First-principles data

1. monoclinic Hf0.5Zr0.5O2, space group P21/c, doped with thulium (18.8% of cation sites) and containing 4.69% compensating oxygen vacancies, 0 GPa, Hf13Zr13Tm6O61 quasirandom supercell, single configuration: r2SCAN+rVV10 average Bader charge of Tm 2.21 e
2. antipolar orthorhombic (Pbca) HfO2 doped with 6.25 cat.% Tm, charge-compensated by oxygen vacancies on 1.56% of the O sites, 0 GPa, Hf30Tm2O63 quasirandom supercell, single configuration: r2SCAN+rVV10 average Bader charge of Tm 2.22 e, average Bader charge of Hf 2.73 e, average Bader charge of O -1.37 e